Computed values

When orthorhombic Sr<sub>2</sub>Ir<sub>2</sub>Cu (space group Immm) is calculated with r2SCAN, the elastic constant (C11) is 149 GPa, the elastic constant (C12) is 81.1 GPa, the elastic constant (C13) is 37.2 GPa, the elastic constant (C22) is 236 GPa, the elastic constant (C23) is 55.8 GPa and the elastic constant (C33) is 119 GPa.